DFT results

hydroxylated (-111) surface of monoclinic HfO2, bearing 2.3 terminal and 2.3 bridging OH groups per square nanometre, reaction O-H* + Sn(NMe2)4 → O-Sn(NMe2)3* + HNMe2 (first ligand exchange), 1.31 nm² surface cell by r2SCAN+rVV10 → H-N distance at the transition state (a bond that the reaction forms) 1.34 Å, Sn-O distance at the transition state (a bond that the reaction forms) 2.12 Å, O-H distance at the transition state (a bond that the reaction breaks) 1.18 Å, Sn-N distance at the transition state (a bond that the reaction breaks) 2.23 Å, lower bound on the transition state's imaginary frequency 670 cm-1
hydroxylated (101) surface of α-cristobalite SiO2, 4.9 OH nm⁻², all single silanols, reaction Hf-O-H* + Zr(NMe2)4 → Hf-O-Zr(NMe2)3* + HNMe2 (next cycle's ligand exchange; following O-H* + HfCl4 → O-HfCl3* + HCl and then O-HfCl3* + H2O → O-HfCl2(OH)* + HCl and then O-HfCl2(OH)* + H2O → O-HfCl(OH)2* + HCl and then O-HfCl(OH)2* + H2O → O-Hf(OH)3* + HCl; the grafted Hf is bonded to one O and one OH of the surface), 1.63 nm² surface cell by r2SCAN+rVV10 → H-N distance at the transition state (a bond that the reaction forms) 1.49 Å, Zr-O distance at the transition state (a bond that the reaction forms) 2.32 Å, O-H distance at the transition state (a bond that the reaction breaks) 1.08 Å, Zr-N distance at the transition state (a bond that the reaction breaks) 2.20 Å, lower bound on the transition state's imaginary frequency 284 cm-1
β-Si3N4 (0001) surface with NH2 and NH densities of 6.0 and 6.0 nm⁻², respectively, reaction N-Hf(NH2)(NEtMe)2* + NH3 → N-Hf(NH2)2(NEtMe)* + HNEtMe (co-reactant's ligand exchange; following N-H* + Hf(NEtMe)4 → N-Hf(NEtMe)3* + HNEtMe and then N-Hf(NEtMe)3* + NH3 → N-Hf(NH2)(NEtMe)2* + HNEtMe; the grafted Hf is bonded to one NH and one NH2 of the surface), 1.50 nm² surface cell by r2SCAN+rVV10 → H-N distance at the transition state (a bond that the reaction forms) 1.29 Å, Hf-N distance at the transition state (a bond that the reaction forms) 2.35 Å, N-H distance at the transition state (a bond that the reaction breaks) 1.32 Å, Hf-N distance at the transition state (a bond that the reaction breaks) 2.24 Å, lower bound on the transition state's imaginary frequency 1172 cm-1